Computed values

At the DFT (PBE) level, Co$_3$Au(111) in Pm-3m, cubic (4.2 Å slab) (remark: doubtful) shows an average DOS within approximately ±0.2 eV of the Fermi level of 0.642 states/eV per atom and a spin polarization around the Fermi energy of -47.12 %.
At the PW91 level, titanium monoarsenide(11-20) in P6$_3$/mmc, hexagonal (5.5 Å slab) shows an average DOS within approximately ±0.2 eV of the Fermi level of 0.672 states/eV per atom.
At the PBE+D3(BJ) level, a two-dimensional crystal of ordered Zr$_{0.5}$Ti$_{0.5}$SnSe$_4$ in P2/m, monoclinic (2 ML) shows an average DOS within approximately ±0.2 eV of the Fermi level of 0.237 states/eV per atom.
At the r2SCAN meta-GGA level, the (110) surface of L10 PdPt in P4/mmm (17.5 Å film) shows an average DOS within approximately ±0.2 eV of the Fermi level of 1.765 states/eV per atom.